{"compound": "diamond cubic elemental silicon", "space_group": "Fd-3m", "system": "pair made of Se at a substitutional site and Ge at a substitutional site (Se(Si)–Ge(Si)), charge +1, spin 1/2, about C3v symmetry, nucleus: Si with 4 Si at 2.35 to 2.36 Å, 3.67 Å from the atom with the most spin, mean of 3 alike", "method": "DD-PBE0 on HSE06 geometries", "remark": "probably depends on the cell's size; the isotropic part lacks core polarization", "A_iso(²⁹Si) [MHz]": -9.52, "²⁹Si anisotropic hyperfine parameter b (with A∥ = a + 2b) [MHz]": -0.56}
{"compound": "4H-SiC", "space_group": "P63mc", "system": "Be on Si's site next to P on Si's site, 4H polytype, charge 0, spin 1/2, on the hexagonal site of Si and the quasi-cubic site of Si, about C1 symmetry, nucleus: Si with 4 C at 1.86 to 1.90 Å, 1.86 Å from the atom with the most spin, the 2nd highest in isotropic coupling's size of 3 such", "method": "DD-PBE0 on HSE06 geometries", "remark": "the isotropic part lacks core polarization", "A_iso(²⁹Si) [MHz]": 23.0, "²⁹Si anisotropic hyperfine parameter b (with A∥ = a + 2b) [MHz]": 0.72}